With r2SCAN, we obtain for niobium on a molybdenum site at a coherent twin boundary (CTB) on (112) in Mo (Im3̄m) (remark: not checked against measurements) a segregation energy at the site closest to the fault plane (negative = bound) of 0.025 eV.
Calculations on Te replacing Ru at the peak of the γ-surface path for a 1/3[11̄00] displacement on (0001) in Ru (P6₃/mmc) with RPBE on r2SCAN geometries (remark: not checked against measurements; the reference site may not be converged) yield a segregation energy at the site closest to the fault plane (negative = bound) of -0.813 eV.
With r2SCAN (VASP), we obtain for germanium replacing silicon at the intrinsic stacking fault on the (111) plane in SiC (F4̄3m) (charge 0) (remark: not checked against measurements) a segregation energy at the site closest to the fault plane (negative = bound) of -0.007 eV and a segregation energy at the lowest-energy site near the fault (negative = bound) of -0.017 eV.
Calculations on yttrium replacing aluminum at the intrinsic stacking fault on the (111) plane in AlP (F4̄3m) (charge 0) with PBEsol on rescaled r2SCAN geometries (VASP) (remark: not checked against measurements) yield a segregation energy at the site closest to the fault plane (negative = bound) of -0.137 eV.